Computed values

Q: What does DFT (r2SCAN) give for the (100) surface of CaNi8Zn4 [I4/mmm] (remark: on the Zn side of (100), next to Ni)?
A: The r2SCAN activation energy for dissociation of adsorbed N2 is 1.41 eV, the r²SCAN transition state energy for dissociative chemisorption of N2 is 0.83 eV and the r2SCAN dissociative adsorption energy of N2 (adjacent fragments) is -0.69 eV.

Q: What does DFT (r2SCAN) give for a (010)-oriented surface of GaRu2Er3Ge2 [Cmcm] (remark: on (010), nearest to Ga)?
A: The r2SCAN activation energy for dissociation of adsorbed N2 is 0.94 eV and the r²SCAN transition state energy for dissociative chemisorption of N2 is -0.68 eV.

Q: What does DFT (r2SCAN) give for a (010)-oriented surface of InNi2Nd2 [Cmmm] (remark: on the Nd side of (010), next to Nd and Ni)?
A: The r2SCAN activation energy for dissociation of adsorbed N2 is 1.18 eV, the r²SCAN transition state energy for dissociative chemisorption of N2 is -0.13 eV and the r2SCAN dissociative adsorption energy of N2 (adjacent fragments) is -1.93 eV.

Q: What does DFT (r2SCAN) give for a (100)-oriented surface of Ru3ZrC [Pm-3m] (remark: on the ZrRu side of (100), next to Ru and Zr)?
A: The r2SCAN activation energy for dissociation of adsorbed N2 is 1.69 eV, the r²SCAN transition state energy for dissociative chemisorption of N2 is -0.44 eV and the r2SCAN dissociative adsorption energy of N2 (adjacent fragments) is -1.26 eV.

Q: What does DFT (r2SCAN) give for a (010)-oriented surface of InNiNd2 [Cmcm] (remark: on (010), next to In and Nd)?
A: The r2SCAN activation energy for dissociation of adsorbed N2 is 1.53 eV, the r²SCAN transition state energy for dissociative chemisorption of N2 is -0.65 eV and the r2SCAN dissociative adsorption energy of N2 (adjacent fragments) is -3.58 eV.

Q: What does DFT (r2SCAN) give for the (10-110) surface of Pa3Zr2N5 [R-3m] (remark: on (1 0 −1 10), next to Pa)?
A: The r2SCAN activation energy for dissociation of adsorbed N2 is 1.12 eV, the r²SCAN transition state energy for dissociative chemisorption of N2 is -0.29 eV and the r2SCAN dissociative adsorption energy of N2 (adjacent fragments) is -2.48 eV.

Task: estimate the DFT (r2SCAN) result for a (001)-oriented surface of TcTa2B2 [Pmmn] (remark: on (001), next to Tc).
Answer: r2SCAN activation energy for dissociation of adsorbed N2 1.18 eV, r²SCAN transition state energy for dissociative chemisorption of N2 -0.68 eV and r2SCAN dissociative adsorption energy of N2 (adjacent fragments) -1.73 eV

Task: estimate the DFT (r2SCAN) result for the (010) surface of La3Ge2Si [Cmcm] (remark: on (010), next to La and Si).
Answer: r2SCAN activation energy for dissociation of adsorbed N2 0.38 eV, r²SCAN transition state energy for dissociative chemisorption of N2 -0.71 eV and r2SCAN dissociative adsorption energy of N2 (adjacent fragments) -2.69 eV

Task: estimate the DFT (r2SCAN) result for a (001)-oriented surface of CoLuSi [P4/nmm] (remark: on (001), next to Lu and Si).
Answer: r2SCAN activation energy for dissociation of adsorbed N2 0.41 eV and r2SCAN dissociative adsorption energy of N2 (adjacent fragments) -2.84 eV

Task: estimate the DFT (r2SCAN) result for a (101)-oriented surface of GaCoLa [Pnma] (remark: on (101), next to Co, Ga and La).
Answer: r2SCAN activation energy for dissociation of adsorbed N2 1.09 eV, r²SCAN transition state energy for dissociative chemisorption of N2 -0.28 eV and r2SCAN dissociative adsorption energy of N2 (adjacent fragments) -2.45 eV

Task: estimate the DFT (r2SCAN) result for a (011)-oriented surface of Ga2CuCoY2 [Pmc2_1] (remark: on the second side of (011), next to Co, Ga and Y).
Answer: r2SCAN activation energy for dissociation of adsorbed N2 0.92 eV and r²SCAN transition state energy for dissociative chemisorption of N2 -0.58 eV